First-principles data

Crystal & Space group & Functional & Largest spin moment on one atom [μB] \\
\hline
HgMn$_6$Li$_2$O$_{12}$ & P$\bar{3}$ & r²SCAN & 3.490 \\